Formula; Functional; Remark; Energy of the proposed path's top above the adsorbed reactant [eV]; Energy of the proposed path's top relative to the gas-phase reactant [eV]
splitting of Ni(CO)4* into Ni(CO)3* and CO* on the NiAl(100) surface with aluminum as the outermost layer; optB88-vdW//rev-vdW-DF2; "the same calculation in rev-vdW-DF2 missed its lab check; it probably has a faster way to split; no saddle, as the path falls straight to the products"; 0.00; -2.21